Calculations on layered h-BeO (constrained to planar sheets) (fully relaxed cell) with RPA@r2SCAN on r2SCAN+rVV10 geometries (remark: not checked against measurements) yield an energy referenced to the wurtzite polymorph of 291.5 meV per formula unit.
Calculations on zinc blende GaN with Ca on 4.17% of the cation sites and Sn on 4.17% of the cation sites (stress-free, one quasi-random Ga44Ca2Sn2N48 cell) with r2SCAN+rVV10 (remark: not checked against measurements) yield an energy referenced to the wurtzite polymorph of 28.6 meV per formula unit.
Calculations on layered hexagonal (held flat) AlN with Sr on 12.5% of the cation sites and Ti on 12.5% of the cation sites (stress-free, one quasi-random Al36Sr6Ti6N48 cell) with HSE06 on r2SCAN+rVV10 geometries (remark: not checked against measurements) yield an energy referenced to the wurtzite polymorph of 211.1 meV per formula unit.
With PBEsol, we obtain for planar-constrained hexagonal h-GaN with 4.17% of the cations replaced by Li and 8.33% by Hf (fully relaxed, single Ga42Hf4Li2N48 SQS) (remark: not checked against measurements) an energy referenced to the wurtzite polymorph of 346.8 meV per formula unit.
With HSE06 on r2SCAN+rVV10 geometries, we obtain for rock salt AlN with Ga on 16.7% of the cation sites and Gd on 16.7% of the cation sites (stress-free, one quasi-random Al32Ga8Gd8N48 cell) (remark: the same calculation in r2SCAN+rVV10 missed its lab check) an energy referenced to the wurtzite polymorph of 461.8 meV per formula unit.
Calculations on cubic zinc-blende AlN with 8.33% of the cations substituted by Mg and 8.33% by Sn (fully relaxed, single Al40Mg4Sn4N48 SQS) with r2SCAN+rVV10 (remark: not checked against measurements) yield an energy referenced to the wurtzite polymorph of 30.7 meV per formula unit.
With r2SCAN+rVV10, we obtain for rs-GaN with 2.08 cation% Li and 4.17 cation% Si (fully relaxed, single Ga45Si2LiN48 SQS) (remark: this method missed its lab check) an energy referenced to the wurtzite polymorph of 851.7 meV per formula unit.
With r2SCAN, we obtain for rs-GaN with 37.5 cation% Mg and 12.5 cation% W (fully relaxed, single Ga24Mg18W6N48 SQS) (remark: the same calculation in r2SCAN+rVV10 missed its lab check) an energy referenced to the wurtzite polymorph of 221.3 meV per formula unit.